Calculated properties

[RPBE on rescaled PBEsol geometries] Mo(110) surface (space group Im-3m), no reconstruction (remark: not checked against measurements): surface energy = 2.64 J m⁻²; vs experimental value: Mo (Im-3m): mean surface energy = 1.96 J/m² (solid-vapor, at the melting point)